Within HISS, a Si vacancy near the interface of Si2N2O on Si(001) (5.2 Å into the Si from interface 1, at a site bonded to 4 Si) (remark: one site in one model; a nearby site is lower; a lower state of another sort isn't counted; the same calculation in HSE06 missed its lab check) is found to have a transition level above valence band of Si (0/-1) of 1.18 eV.
Within r2SCAN+rVV10 on rev-vdW-DF2 geometries, an ordered monolayer of the carboxylic acid C5H10O2 (R-COOH → RCOO* + ½ H2, R = butyl) on adsorbate-free Ni(111) surface (packing density 4.81 molecules/nm², 1 per supercell) (remark: this kind of calculation missed its lab check; such changes were mostly too negative) is found to have a change in work function on coating of -1.45 eV.